free-standing HfO2 slab (parent phase: monoclinic P21/c, orientation: (-101), cation layers: 8), ε_xx = ε_yy = +1.5%, clean slab by r2SCAN+rVV10 (remark: not checked against measurements) => mean cation Bader charge Q_B in cation layer 1 from the surface, averaged over the upper and lower faces 2.57 e, mean cation Bader charge Q_B in cation layer 2 from the surface, averaged over the upper and lower faces 2.64 e, mean cation Bader charge Q_B in cation layer 3 from the surface, averaged over the upper and lower faces 2.66 e, mean cation Bader charge Q_B in cation layer 4 from the surface, averaged over the upper and lower faces 2.66 e
free-standing Hf0.5Zr0.5O2 slab (parent phase: antipolar orthorhombic Pbca, orientation: (211), cation layers: 3), Miller indices referred to a 10.0 × 5.2 × 5.1 Å cell, alternating Hf and Zr planes, clean surface by r2SCAN+rVV10 (remark: not checked against measurements) => mean cation Bader charge Q_B in cation layer 1 from the surface, averaged over the upper and lower faces 2.64 e, mean cation Bader charge Q_B in cation layer 2 from the surface, averaged over the upper and lower faces 2.67 e
free-standing ZrO2 slab (parent phase: antipolar orthorhombic Pbca, orientation: (100), cation layers: 6), indices based on a 10.1 × 5.3 × 5.1 Å unit cell, -1.5% in-plane biaxial strain, no adsorbates by r2SCAN+rVV10 (remark: not checked against measurements) => mean cation Bader charge Q_B in cation layer 1 from the surface, averaged over the upper and lower faces 2.59 e, mean cation Bader charge Q_B in cation layer 2 from the surface, averaged over the upper and lower faces 2.67 e, mean cation Bader charge Q_B in cation layer 3 from the surface, averaged over the upper and lower faces 2.68 e